r²SCAN predicts that LiMnAl2 (space group P4/mmm) has a magnetic moment per atom of 0.00 μ_B/atom. r2SCAN+rVV10 predicts that orthorhombic AgTaSb2S6 (space group Pbcn) has a magnetic moment per atom of 0.00 μ_B/atom.